formula; symmetry; system; theory; remark; result
solid Co(C8H8)(C5H5) (C8H8 has SMILES C1=CC=CC=CC=C1); -; crystal of discrete molecules packed in P21/c, 4 f.u. in the primitive cell; r2SCAN-D4//rev-vdW-DF2; the same calculation in rev-vdW-DF2 missed its lab check on differences between like compounds; "static energy of sublimation ΔE_sub, phonons and molecular vibrations excluded 90.5 kJ mol⁻¹; enthalpy of sublimation at 298 K, estimated as the static sublimation energy minus 2RT 85.6 kJ mol⁻¹; change in D4 dispersion energy on sublimation (static, gas minus crystal) 57.7 kJ mol⁻¹"
low-k organosilicate glass (SiCOH) with a 1:1 CH3:Si ratio (Si22C22O33H66 supercell); -; reaction Si-O + NH3 → Si-NH2 + H-O of one molecule with one Si-O bond, site selected as typical, Si–O distance 1.63 Å, first shell of 3 O and 1 C for the attacked Si and 2 Si for the leaving O, Si–O–Si = 148°; transition-state theory on r2SCAN+rVV10; "not checked against measurements; the glass is a bond-switching model; may be several orders of magnitude too high; no tunnelling or back reaction"; "log10 of the rate constant in s⁻¹ from the pre-reaction complex at 25 °C -15.9; log₁₀ of the pseudo-first-order rate constant per bond in s⁻¹, in equilibrium with gas at 1 bar and 25 °C -22.6"
the gas-phase addition Ta((CH3)3CN)(N(CH3)2)3 + NH3 → Ta((CH3)3CNH)(N(CH3)2)3(NH2); -; -; ωB97M-V//ωB97X-D3(BJ); not checked against measurements; "H(products) − H(reactants) at 298 K -48.1 kJ mol⁻¹; ΔG_rxn (100 °C, 1 bar) 10.8 kJ mol⁻¹; ΔG_rxn (200 °C, 1 bar) 25.9 kJ mol⁻¹; ΔG_rxn (300 °C, 1 bar) 40.7 kJ mol⁻¹; ΔG_rxn (400 °C, 1 bar) 55.2 kJ mol⁻¹"
Ni/Si-terminated NiSi(010) surface with an adsorbed NH2 layer (lattice constants b < a < c); -; slab area 1.16 × 10⁻¹⁴ cm² per cell; optB88-vdW//rev-vdW-DF2; not checked against measurements; "average formation energy per adsorbed species at 0.9 per square nanometre, relative to NH3 and H2 in the gas phase -0.99 eV; average formation energy per adsorbed species at 3.5 per square nanometre, relative to NH3 and H2 in the gas phase -0.98 eV; average formation energy per adsorbed species at 5.2 per square nanometre, relative to NH3 and H2 in the gas phase -0.93 eV; average formation energy per adsorbed species at 6.9 per square nanometre, relative to NH3 and H2 in the gas phase -0.86 eV; average formation energy per adsorbed species at 7.8 per square nanometre, relative to NH3 and H2 in the gas phase -0.75 eV"
CaF2 (calcium fluoride); Fm-3m; hydrogen-hydrogen pair (H_i–H_i), ground-state configuration in each charge state; DD-r2SCAN; "the pair may not be bound; not checked against measurements"; "transition level (2+/0) above Ev 6.09 eV; linear pressure coefficient of ε(+2/0) − E_VBM -35 meV/GPa; d[EC − ε(+2/0)]/dP 106 meV/GPa"
wurtzite AlN; P63mc; P on N's site, charge +3, spin 1/2, about C1 symmetry, nucleus: Al with 4 N at 1.87 to 2.01 Å, 3.06 Å from the atom with the most spin; HSE06; a lower, rearranged state exists; "aluminum-27 nuclear quadrupole coupling eQV_zz/h 10.8 MHz; asymmetry parameter η 0.15; Voronoi spin population of the atom 0.007 electrons; site-projected net spin of s character (PAW sphere) 0.001 electrons; p-orbital spin population in the atom's PAW sphere 0.004 electrons; Nd↑ − Nd↓ in the atom's PAW sphere 0.001 electrons"
H_i near the SiO2/Si0.75Ge0.25(001) interface, Si0.75Ge0.25 strained to Si; -; on the a-SiO2 side, 2.0 Å from interface 2, bonds: 1 O at charge +1, 1 H at charge -1; HSE06; "one site in one model; the defect moves or rebonds away from this site; this method missed its lab check"; 29Si isotropic hyperfine interaction at the main spin-bearing atom, charge state 0 -274.2 MHz
loss of one H atom from adsorbed SiHF to the surface, forming SiF* and H*, on Si-terminated NiSi2(111); -; -; RPBE//rev-vdW-DF2; -; Ea from the adsorbed reactant 0.44 eV
Si–Ge bond cleavage in Si(GeH3)(OH)2-GeH3 (SiGe cluster model) by HF with acetic acid in aqueous solution; -; associative reaction path, 1 M etchant as a preformed complex, 3 added explicit waters; ωB97M-V/C-PCM//B3LYP-D4; this method missed its lab check; free energy of the product complex with respect to the isolated reactants at 25 °C -91.2 kJ mol⁻¹
the aqueous equilibrium [Au(H2O)4]³⁺ + C2H8N2 ⇌ [Au(C2H8N2)(H2O)2]³⁺ + 2 H2O; -; ligand, in any protonation state: ethylenediamine; DLPNO-CCSD(T)/CBS//B3LYP-D4 plus ωB97M-V/SMD solvation with no outer waters; "the same calculation in ωB97M-V/SMD missed its lab check; the method's mean absolute error on like measurements is 9.5 log units"; log stability constant (log₁₀ K) at 25 °C 52.0
otherwise H-covered Ge(001)-2×1, strained by +1.5% in its plane; -; reaction Cl* + H* → HCl(g) (recombinative desorption) with one atom from each of two neighbouring top atoms that aren't dimerised (GeH-Cl and GeH-H), 2.64 nm² cell; HSE06-D3(BJ)//r2SCAN+rVV10; "r2SCAN+rVV10 missed its lab check on barriers; a lower path may exist"; "ΔE‡ 2.01 eV; reverse activation barrier measured from the adsorbed final state 1.61 eV"
gas-phase reaction GaHI2 → GaHI + I; -; -; a collision-limit estimate on ωB97M-V//PBE0-D3(BJ); not checked against measurements; "log10 of the upper-bound first-order rate constant (s⁻¹) in the high-pressure limit at 200 °C -14.2; log10 of the upper-bound first-order rate constant (s⁻¹) in the high-pressure limit at 300 °C -8.8; log10 of the upper-bound first-order rate constant (s⁻¹) in the high-pressure limit at 400 °C -5.0"